Simulation summary

crystal  space group  case  theory  result
Sr2Y3Te6  C2/m, #12  -  r2SCAN+rVV10  spectral width of the transparent region above the lowest plasmon frequency 1.29 eV; width of the energy window where the principal components of Re ε differ in sign 0.01 eV; C* value in CIELAB colour space 9; CIE 1976 lightness (L*) 59; a* (CIE 1976 L*a*b*) -7; b* value -6
CeCr2Si2C  P4/mmm, #123  -  r2SCAN  maximum local magnetic moment 1.48 μ_B; saturation magnetization 0.50 T; unsigned degree of spin polarisation at EF 9 %; energy change from FM to the most stable non-FM ordering 6 meV per magnetic atom
K2CuNbSe4  Fddd, #70  -  r2SCAN  atomic volume 29.5 Å3/atom
LaCu2  P6/mmm, #191  -  r2SCAN  mass per unit volume 7.13 g/cm^3; cohesive energy of the solid 4.10 eV/atom; N(EF) 0.578 per eV per atom
CuGaSeS  Cc, #9  temperature: 300  Boltzmann equation in r2SCAN  r2SCAN BTE lattice thermal conductivity at 300 K, averaged over x, y and z 7.73 W/m-K; r2SCAN BTE phonon thermal conductivity κph in the direction of poorest heat conduction at 300 K 6.95 W/m-K; lattice thermal conductivity anisotropy ratio κ_max/κ_min at 300 K (BTE, r2SCAN) 1.24; mean fractional phonon linewidth at T = 300 K from r²SCAN Boltzmann transport calculations 2.10 %; fraction of the phonon thermal conductivity carried by interband tunneling at 300 K (r2SCAN BTE) 1.33 %
Mg2Pd  Fd-3m, #227  -  r2SCAN+rVV10  formation energy per atom -0.51 eV/atom
PdCd6  Cmcm, #63  -  r2SCAN  formation energy per atom -0.17 eV/atom
Th5Pd2  C2/c, #15  -  r2SCAN  K0 70 GPa